Calculated properties

DFT (r2SCAN) gives a Mg dopant on an In site in ZnInGaO₄ (R3m) (ordered cell, defect charge +1) a minimum principal value of the onsite force-constant tensor Φii of the magnesium atom of 5.2 eV/Å², an on-site force constant of Mg along the intermediate principal axis of 13.2 eV/Å² and a Mg self-force constant along the stiffest principal axis of 13.6 eV/Å². hybrid DFT (HSE06) gives a Mg dopant on a Si site in zincblende Ge₀.₅Si₀.₅ (F-43m) (ordered cell, defect charge -2) a Mg self-force constant (same in all directions) of 8.6 eV/Å². DFT (r2SCAN) predicts that a Mg dopant on an In site in zincblende InP (in the q = -1 charge state) has a Mg self-force constant (same in all directions) of 6.6 eV/Å². hybrid DFT (HSE06) gives a Mg dopant on a C site in 4H-SiC (4H phase, k site of the C sublattice, net charge +4, off-center relaxation of Mg to a vacancy–interstitial-type geometry) (remark: from a small supercell, whose images affect the defect strongly; rough, as an atom is too loosely held to be harmonic) a minimum principal value of the onsite force-constant tensor Φii of the magnesium atom of 2.4 eV/Å², an on-site force constant of Mg along the intermediate principal axis of 7.0 eV/Å² and a Mg self-force constant along the stiffest principal axis of 17.8 eV/Å². DFT-PBEsol predicts that a Mg dopant on an Al site in zincblende AlAs (in the q = -1 charge state) has a Mg self-force constant (same in all directions) of 6.9 eV/Å². DFT-PBEsol predicts that a Mg dopant on a B site in zincblende BN (charge state +1, 2 unpaired electrons) (remark: rough, as its spin state depends on the k-points) has a minimum principal value of the onsite force-constant tensor Φii of the magnesium atom of 24.3 eV/Å², an on-site force constant of Mg along the intermediate principal axis of 24.3 eV/Å² and a Mg self-force constant along the stiffest principal axis of 28.3 eV/Å². hybrid DFT (HSE06) predicts that an interstitial Mg atom in zincblende GaP (in the q = +2 charge state) has a Mg self-force constant (same in all directions) of 9.1 eV/Å².